{"compound": "a Ge dangling bond (backed by two Si and one Ge) near the interface of SiO2 on relaxed Si0.25Ge0.75(001)", "system": "0.9 Å into the Si0.25Ge0.75 from interface 1, total charge 0, reaction: Ge-H + H2O → Ge-OH + H2", "method": "r2SCAN meta-GGA", "remark": "one path at one site in one model; an end point may not be fully relaxed; the reactants have a lower arrangement; not checked against measurements", "forward barrier [eV]": 1.81}
{"compound": "the reaction Si3H8* + I* → SiH3SiH2SiH2* + HI* on Mo/Si-terminated tetragonal MoSi2(110)", "method": "harmonic transition-state theory on rev-vdW-DF2", "remark": "this method missed its lab check on barriers; a bond is so stretched that an adsorbate may be little more than its pieces", "log10 of the backward rate constant in s⁻¹ (300 °C, per site at unit coverages)": 12.1}
{"compound": "Zr-substituted Ruddlesden-Popper Sr5Ti4O13 (2 Zr on Ti sites per 2 f.u.)", "system": "lowest arrangement found, stress-free, space group Cc, the ideal Ruddlesden-Popper cell's axes a ≤ b", "method": "PBEsol on r2SCAN+rVV10 geometries", "remark": "this method missed its lab check", "optical permittivity along a": 5.42, "optical permittivity along b": 5.42, "optical permittivity along c": 5.31}
{"compound": "surface reaction SiClN(CH3)2_ads → SiN(CH3)2_ads + Cl_ads on NiSi(010) terminated by both Ni and Si atoms (axis convention b < a < c)", "method": "rev-vdW-DF2", "remark": "this method missed its lab check", "activation barrier from the adsorbed reactant [eV]": 0.71}
{"compound": "Si(111) with a monolayer of Cl (one on each outermost Si atom)", "system": "etch step (*Si)3SiCl + H2O(g) → (*Si)3Si(OH) + HCl(g) (H2O replacing Cl), 1.15 nm² cell", "method": "r2SCAN+rVV10", "remark": "its k-points omit Γ, so the gap may be too wide", "highest occupied level of the slab (before the step, relative to vacuum) [eV]": -6.03, "lowest unoccupied level of the slab (before the step, relative to vacuum) [eV]": -4.71, "highest occupied level of the slab (after the step, with any gaseous product gone, relative to vacuum) [eV]": -5.92, "lowest unoccupied level of the slab (after the step, with any gaseous product gone, relative to vacuum) [eV]": -4.60}
{"compound": "trinickel aluminide (Ni3Al)", "space_group": "#221", "system": "He bound to the Al vacancy, He next to 12 Ni", "method": "r2SCAN meta-GGA", "remark": "not checked against measurements; run without spin, though r2SCAN would give the crystal moments", "binding energy of interstitial He to the vacancy (positive if they attract, without zero-point energy) [eV]": 2.74, "binding energy of interstitial He to the vacancy (positive if they attract, with zero-point energy) [eV]": 2.72}
{"compound": "amorphous multicomponent oxide with In, Ga and Zn cations in a mole ratio of 1:4:1", "system": "O atom (bonded to 1 In and 2 Ga; 2.84 Å from the defect) at interstitial H (charge -1; as a hydroxyl; nearest metals Ga at 2.3 Å, Ga at 2.5 Å, Ga at 2.5 Å, Ga at 2.9 Å and In at 3.3 Å)", "method": "r2SCAN meta-GGA", "remark": "such values missed their lab check; a learned potential made the glass; metals trap two of the electrons, and in HSE06 such forms are almost never as stable as charge +1; includes a lasting rearrangement of the glass", "quadrupole coupling C_Q of ¹⁷O [MHz]": 6.46, "field-gradient asymmetry η": 0.38}
{"compound": "zinc-blende GaAs", "space_group": "F-43m", "system": "interstitial Ir, charge +2, spin 1/2, about Cs symmetry, nucleus: Ga with 1 Ir at 2.43 Å, 3 As at 2.66 to 2.74 Å and 3 Ga at 2.67 to 2.70 Å, part of the defect, 2.43 Å from the atom with the most spin", "method": "r2SCAN on HSE06 geometries", "net spin on the atom (in its Voronoi cell) [electrons]": 0.003}